DFT results

compound & space group & case & theory & surface energy [J/m²] \\
\hline
LiHg2InS4 & I-4 & (100) surface & r2SCAN+rVV10 & 0.72 \\